Task: estimate the r2SCAN on HSE06 geometries result for a Zn substitutional on Si (ZnSi) in 4H-silicon carbide (4H polytype, Si(h) site, q = -1, S = 1/2, symmetry ~Cs).
Answer: summed spin population Σρ(C) 0.89 electrons, summed spin population Σρ(Si) 0.04 electrons and summed spin population Σρ(Zn) 0.08 electrons